With Boltzmann equation in r2SCAN+U, with Cr's mass set to 103, we obtain for GaCrTeO₆ (No. 102) (temperature: 300, mass of: Cr, mass: 103.0) (remark: without scattering by spins) a κph along b (300 K, Peierls–Boltzmann equation, r²SCAN+U, mass substitution on one element) of 27.94 W/m·K and a κL along c at 300 K (r2SCAN+U BTE, modified mass for one element) of 36.65 W/m·K. With r2SCAN, we obtain for the (100) surface plane of theta-aluminum(III) oxide an ionisation energy of 7.11 eV. With r2SCAN, we obtain for the (001) surface of BaPd2As2 (P4/mmm) a surface energy σ of 0.62 J/m^2. With the Bethe-Salpeter equation for an X-ray absorption spectrum (on r2SCAN's bands), we obtain for xenotime-type holmium(III) arsenate a σ_abs at the first O K-edge XAS peak (BSE) of 2.24 Mb.